{"formula": "Cu3Au-type MgPt3(110) surface", "xc": "DFT (PBEsol)", "surface energy per unit area [J m-2]": 1.98}
{"formula": "HfTi4N4(310) surface", "sg": "I4/m", "xc": "r2SCAN meta-GGA", "surface energy per unit area [J m-2]": 1.61}
{"formula": "Sc3Rh5B2(111) surface", "sg": "P4/mbm", "xc": "r2SCAN meta-GGA", "surface energy per unit area [J m-2]": 2.25}
{"formula": "Zn23PdO24(201) surface", "sg": "C2/m", "xc": "r2SCAN meta-GGA", "surface energy per unit area [J m-2]": 0.89}
{"formula": "Ni2MnGa(211) surface", "sg": "Fm-3m", "xc": "r2SCAN meta-GGA", "surface energy per unit area [J m-2]": 1.94}
{"formula": "MgZnSi2O6", "sg": "R3", "case": "(10-14) surface", "xc": "r2SCAN meta-GGA", "surface energy per unit area [J m-2]": 1.09}
{"formula": "Rh2HfSn(11-20) surface", "sg": "P6_3/mmc", "xc": "r2SCAN meta-GGA", "surface energy per unit area [J m-2]": 1.75}
{"formula": "NaY2CuSe4(011) surface", "sg": "Cmcm", "xc": "r2SCAN meta-GGA", "surface energy per unit area [J m-2]": 0.56}
{"formula": "CdAl3PbAs5(013) surface", "sg": "P1", "xc": "r2SCAN meta-GGA", "surface energy per unit area [J m-2]": 0.70}
{"formula": "FeRuGe3", "sg": "P-4c2", "case": "(102) surface", "xc": "r2SCAN meta-GGA", "remark": "may be polar", "surface energy per unit area [J m-2]": 1.28}
{"formula": "Mn3Os4Si(211) surface", "sg": "Im-3m", "xc": "r2SCAN meta-GGA", "surface energy per unit area [J m-2]": 3.03}
{"formula": "Li3Nb2WO6(100) surface", "sg": "P-1", "xc": "r2SCAN meta-GGA", "remark": "may be polar", "surface energy per unit area [J m-2]": 1.95}
{"formula": "Zr19C16As4(100) surface", "sg": "C2/m", "xc": "r2SCAN meta-GGA", "surface energy per unit area [J m-2]": 2.34}
{"formula": "CuInSnS4 thiospinel(001) surface", "sg": "Imma", "xc": "r2SCAN meta-GGA", "surface energy per unit area [J m-2]": 0.40}
{"formula": "PaO(BO3)", "sg": "Pmma", "case": "(010)-oriented surface", "xc": "r2SCAN+rVV10", "surface energy per unit area [J m-2]": 0.98}
{"formula": "Co2MnN3(101) surface", "sg": "Imm2", "xc": "r2SCAN meta-GGA", "surface energy per unit area [J m-2]": 1.38}
{"formula": "NaMgCuSi", "sg": "Pmn21", "case": "(101) surface", "xc": "r2SCAN meta-GGA", "surface energy per unit area [J m-2]": 0.47}
{"formula": "orthorhombic NdGaO3(112) surface", "xc": "r2SCAN meta-GGA", "surface energy per unit area [J m-2]": 1.34}
{"formula": "VNiSi(101) surface", "sg": "Pnma", "xc": "r2SCAN meta-GGA", "surface energy per unit area [J m-2]": 2.52}
{"formula": "Ba2GaNbO6(10-12) surface", "sg": "P6_3/mmc", "xc": "r2SCAN meta-GGA", "surface energy per unit area [J m-2]": 1.26}
{"formula": "CsTl3F4(112) surface", "sg": "P4/nmm", "xc": "r2SCAN+rVV10", "surface energy per unit area [J m-2]": 0.21}
{"formula": "CaNb2Se4", "sg": "Pbcm", "case": "(010) surface", "xc": "r2SCAN meta-GGA", "surface energy per unit area [J m-2]": 0.75}
{"formula": "Mo2Tc2C3", "sg": "P-6m2", "case": "(10-11) surface", "xc": "r2SCAN meta-GGA", "surface energy per unit area [J m-2]": 3.25}
{"formula": "Na23LiGe2Si9O32(O2)2(100) surface", "sg": "P1", "xc": "r2SCAN meta-GGA", "surface energy per unit area [J m-2]": 0.41}
{"formula": "La2BiO2", "sg": "Cmme", "case": "(102) surface", "xc": "r2SCAN meta-GGA", "surface energy per unit area [J m-2]": 0.74}
{"formula": "Li2SnO3(021) surface", "sg": "C2/m", "xc": "r2SCAN meta-GGA", "surface energy per unit area [J m-2]": 1.04}
{"formula": "Eu3GaO(100) surface", "sg": "I4/mcm", "xc": "r2SCAN meta-GGA", "surface energy per unit area [J m-2]": 0.73}
{"formula": "Na2ZrSnTe4(010) surface", "sg": "P2/c", "xc": "r2SCAN+rVV10", "surface energy per unit area [J m-2]": 0.42}
{"formula": "TlInCl2(211) surface", "sg": "Fm-3m", "xc": "r2SCAN+rVV10", "surface energy per unit area [J m-2]": 0.29}
{"formula": "Ca2GaPN4(100) surface", "sg": "I-4", "xc": "r2SCAN meta-GGA", "surface energy per unit area [J m-2]": 1.61}
{"formula": "PtZn3", "sg": "Pmmn", "case": "(201) surface", "xc": "r2SCAN meta-GGA", "surface energy per unit area [J m-2]": 1.04}
{"formula": "CsBO2(0001) surface", "sg": "R-3c", "xc": "r2SCAN+rVV10", "surface energy per unit area [J m-2]": 0.32}